Calculated properties

crystal, system, functional, remark, result
amorphous SiO2 with 4.1×10¹⁴ OH/cm², "reaction O-Si(OMe)3* + H2O → O-Si(OH)(OMe)2* + MeOH (co-reactant's ligand exchange; following O-H* + Si(OMe)4 → O-Si(OMe)3* + MeOH; the grafted Si is bonded to one O of the surface), 1.45 nm² cell", ωB97M-V//r²SCAN+rVV10 with a CCSD(T) cluster correction, r2SCAN+rVV10 missed its lab check on barriers; a higher saddle may lie on the way; one patch of a glass that a learned potential made, activation barrier from the adsorbed state 1.18 eV; E_TS relative to separated reactants 0.75 eV; activation energy of the reverse reaction starting from the adsorbed products 0.80 eV
bare Al(111), "reaction Cl* + AlMe2* → AlMe2Cl (ligand's removal by a reducing agent's fragment; following AlMe2Cl → AlMe2* + Cl*; the grafted Al is bonded to two Al of the surface), 1.10 nm² cell", r²SCAN+rVV10, not checked against measurements; no saddle was found, reaction barrier referenced to the starting point of the path 0.00 eV; effective energy barrier including the desorption step (largest climb from any state to any later state) 0.92 eV
otherwise H-covered Si(110), "reaction Ga(CH3)2* + H* → GaCH3* + CH4(g) (elimination from an adsorbed fragment; the group's CH3 leaves with the other site's H) at two bonded surface atoms (Ge-Ga(CH3)2 and Ge-H), 1.25 nm² cell", HSE06-D3(BJ)//r²SCAN+rVV10 with a ωB97M-V cluster correction, not checked against measurements, "energy barrier 2.16 eV; E_a,rev (from adsorbed products) 1.48 eV"
BPSG with an atomic ratio B:P:Si = 3:2:14 (modeled as Si28B6P4O75), "reaction P=O + HCl → P(Cl)-OH of one molecule with one P=O bond, at one 1.45 Å bond picked as typical, with the attacked P bonded to O at 1.45, O at 1.56, O at 1.56 and O at 1.58 Å, and the double bond's O to 1 P", r²SCAN+rVV10, "barely checked against measurements; the glass is a bond-switching model; probably about 0.2 eV too low, to judge by coupled cluster on molecules", barrier to reaction from the molecule's energetically most favourable state beside the bond 1.24 eV